Computed values

[r²SCAN] trigonal AgZrSe2 [P-3m1]: crystallographic density Dx = 6.833 g/cc, nearest-neighbor distance averaged over all atoms = 2.768 angstrom, unit cell dimension a = 3.830 angstrom, c = 6.830 angstrom, mean distance between the silver site and the 6 closest atoms = 2.847 angstrom